DFT results

ZnCo4Hf5 (P4/mmm, no. 123), (110) surface plane, 8.9 Å slab | HISS | net moment 0.24 μB per atom
LaSeCl (Pnma, no. 62) | DFT-LDA | calculated smallest direct gap 1.114 eV
YZnGeN3 (Cc), Ga substituting for Ge, 1 in 6 | r2SCAN-L | net spin moment of the cell 1 μB | largest spin moment on one atom 0.292 μB
NbTl2CsTe4 (I-42m, no. 121), (100) surface plane, 20.5 Å slab | HSE | ionization potential 5.54 eV
K2LiInAs2 (Cmce), (110) surface, 9.9 Å film | HSEsol | ionization potential 3.80 eV
Bi5SbS3Te6, As atom occupying a Te lattice site (As_Te) (site 2 of 6) in a sheet, 1 out of 12 | r²SCAN (remark: doubtful: the cells may differ in a second way, such as a distortion that only some of them made, so their differences needn't come from the stated change) | calculated widest gap near the Fermi level 0.964 eV | calculated gap between filled and empty levels 0.000 eV
AlY2Mg (P4/mmm, no. 123) | HSE | density of states within about 0.4 eV of the Fermi level 0.552 states/eV per atom
3R-InAgO2, Rh atom occupying an Ag lattice site (Rh_Ag), 1 out of 7 | HSE (remark: doubtful: it includes the strain energy of another functional's geometry) | substitution energy 0.92 eV